DFT results

MgZnGa2 (Pnma)
functional: linear response in r²SCAN
λep (r2SCAN): 0.49

HfZr3O (Pm-3m)
functional: linear response in r²SCAN
λep (r2SCAN): 0.43

Mg3Pt5 (Cmmm)
functional: linear response in r²SCAN
λep (r2SCAN): 0.28

YPt8P2 (C2/m)
functional: linear response in r²SCAN
λep (r2SCAN): 0.44

HfTaAlC (P63mc)
functional: linear response in r²SCAN
λep (r2SCAN): 0.27

ErThCo (P21/m)
functional: linear response in r²SCAN
λep (r2SCAN): 0.45

ScNi2Ge (P63/mmc)
functional: linear response in r²SCAN
λep (r2SCAN): 0.29

Nd2Zn2Ga3 (Cmcm)
functional: linear response in r²SCAN
λep (r2SCAN): 0.37

BaPd2Ga (Pmmn)
functional: linear response in r²SCAN
λep (r2SCAN): 0.25

HgCd2 (I4/mmm)
functional: linear response in r²SCAN
λep (r2SCAN): 0.78

WCoB (Pnma)
functional: linear response in r²SCAN
λep (r2SCAN): 0.12

rock-salt gallium(II) telluride (Fm-3m)
functional: linear response in r²SCAN
λep (r2SCAN): 0.74